Simulation summary

Compound; Symmetry; System; Functional; Remark; Result
MnFeAl₂; No. 225; -; PET-OMat-S (machine-learned potential); -; min. optical phonon freq. at Γ (imag. as negative) 200.3 cm⁻¹
CaInGe; P3m1; -; PET-OMAD-S (machine-learned potential); -; "G_VRH 18.79 GPa; Hill Young's modulus EH 48.12 GPa; C11 92.66 GPa; C12 29.74 GPa; C13 31.54 GPa; C33 28.81 GPa"
BaSr₂CaSe₄; No. 10; -2% axial strain in the [100] direction; AM05; -; mean atomic volume 30.3 Å3/atom
Ti₃VC₂N₂; No. 65; -; GGA-PBEsol; -; bulk resistivity at room temperature 22.9 uOhm cm
TiAuZnIn; No. 216; -; r²SCAN; -; "mean density of states in a window of roughly ±0.2 eV centred on EF 0.726 states/eV per atom; ⟨vF⟩ 2.703 10⁵ m/s; ħω_p (directional average) 3.594 eV; directionally averaged resistivity–mean free path product 14.71 10⁻¹⁶ Ω m²"
SnGe₅C₂; No. 35; -; GGA-PBEsol; -; mean atomic volume 18.0 Å3/atom
RbTlSe; R3m; on the lattice of RbTlS; GGA-PBEsol; -; computed Eg 1.35 eV
MnCo₂Pd; No. 99; external pressure of 6 GPa; r²SCAN; -; min. optical phonon freq. at Γ (imag. as negative) 125.4 cm⁻¹
InGa₄As₄Sb; No. 8; -; HSE; doubtful: it includes the strain energy of another functional's geometry; ΔHf -0.38 eV per atom
Zn₄S₂SeTe; No. 38; -; MS-PBEl; -; electron effective mass m* 0.15 m₀
KAgZn3O4; Cm; -; MACE-MPA-0 (machine-learned potential); -; bulk modulus B0 74 GPa
Cu2Si; Fm-3m; -; PET-OMat-S (machine-learned potential); -; mean atomic volume 14.1 Å3/atom